Calculated properties

C9La4 (I-43d, no. 220) was studied in r²SCAN+rVV10, where its total magnetic moment per atom equals 0.0 Bohr magnetons per atom.

Within r²SCAN, AgLaOSe (P4/nmm, no. 129) is found to have a density ρ of 7.07 g cm⁻³, an E_hull (compound itself excluded from the hull) of -46 meV atom⁻¹ and a cohesive energy of the solid of 5.26 eV/atom.

Within HSE, BaBiMn3AlO7 (P31c) is found to have a V/N of 15 Å^3/atom.

The (11-1) face of sodium dimolybdate (C2/m, no. 12) was studied in r²SCAN, where its γ_surf equals 0.4 J m⁻².

The (100) face of sanbornite (barium disilicate) was studied in band alignment in G0W0 (on r²SCAN's bands), where its G₀W₀ ionization energy (IE) of the lowest-energy facet equals 7.13 eV and its E_vac − E_CBM (G0W0, most stable face) equals -0.93 eV.

Ga7N8Sc (Cm, no. 8) was studied in DD-RSH-CAM with spin-orbit coupling, where its computed energy band gap equals 3.8 eV.

Within r²SCAN, CaLu4NaO8Rb (Cmc2_1, no. 36) is found to have a V/N of 14 Å^3/atom.

MoN4Ti3 (Pm-3m, no. 221) was studied in r²SCAN, where its V/N equals 10 Å^3/atom.